{"formula": "4H-silicon carbide", "sg": "P6₃mc", "case": "P_Si–V_Si complex, 4H polytype, charge 0, spin 3/2, on the hexagonal site of Si and the quasi-cubic site of Si, about Cs symmetry, nucleus: P with 4 C at 1.75 to 1.84 Å, part of the defect, 4.91 Å from the atom with the most spin", "xc": "DFT-HSE06", "remark": "the isotropic part lacks core polarization", "smallest-magnitude principal value of the ³¹P hyperfine tensor [MHz]": -13.9, "middle principal phosphorus-31 HFC value by magnitude [MHz]": -14.1, "³¹P HFC Azz (principal value of largest magnitude) [MHz]": -15.2}